First-principles data

formula & symmetry & method & energy of formation [eV/atom] \\
\hline
La-Pd-Ga-Al compound LaPdGaAl & R3m & optB88-vdW & -0.74 \\